DFT results

With WC, we obtain for the (001) surface of BeO (space group P42/mnm) (8.1 Å film) an ionization potential of 6.77 eV. Calculations on the (0001) surface of quartz (SiO2) (space group No. 154) (9.1-Å-thick slab) with DFT-PBE yield an ionization potential of 8.33 eV. In experiments on SiO2 (amorphous), the ionisation energy is 9.4 eV. With DFT-HSE06, we obtain for a two-dimensional crystal of ordered Zn0.5Hg0.5TiO2Cl2 (remark: doubtful) an ionization potential of 8.35 eV. Calculations on the (110) surface of AlN (space group No. 225) (7.2-Å-thick slab) with DFT-PBEsol yield an ionization potential of 4.53 eV. Experimentally, AlN (P63mc) has an ionisation energy of 9.5 eV (air-exposed epitaxial film, unchanged after sputter and anneal, synchrotron ARUPS). With rev-vdW-DF2, we obtain for the (100) surface of SrAgSF (space group No. 129) (4.0-Å-thick slab) an ionization potential of 4.84 eV. With PW91, we obtain for the (0001) surface of β-Si3N4 (space group No. 176) (5.8-Å-thick slab) an ionization potential of 6.25 eV. With DFT-PBEsol, we obtain for the (100) surface of InCu3O2 (space group P2) (4.5 Å film) an ionization potential of 4.96 eV. With LAK, we obtain for the (110) surface of ordered Si0.5Sn0.5 (space group No. 216) (film thickness: 6.4 Å, termination: H) an ionization potential of 4.91 eV. Calculations on a two-dimensional crystal of YGaSe3 (space group No. 156) (1L nanosheet) with PBE+D3(BJ) (remark: doubtful) yield an ionization potential of 6.53 eV. Calculations on a two-dimensional crystal of Bi3SbSe3Te3 (space group No. 8) (1L nanosheet) with DFT (LDA) yield an ionization potential of 5.49 eV. Calculations on a two-dimensional crystal of ordered GeS0.5Se0.5 with PBE0@PBE yield an ionization potential of 4.86 eV. With DFT-r2SCAN, we obtain for the (11-20) surface of Ge2SiC (space group No. 156) (3.5-Å-thick slab) an ionization potential of 4.97 eV. Calculations on a sheet of AgNO2 (space group Imm2) (2 layers) with DFT (LDA) yield an ionization potential of 6.49 eV. Calculations on the (110) surface of Si2CGe (space group No. 122) (8.8-Å-thick slab) with HSE03 yield an ionization potential of 4.94 eV. Calculations on a two-dimensional crystal of In6Te3Se2S with DFT-r2SCAN (remark: doubtful) yield an ionization potential of 5.86 eV. With DFT-HSE06, we obtain for the (111) surface of diamond cubic Si (film thickness: 12.6 Å, termination: H) an ionization potential of 5.17 eV.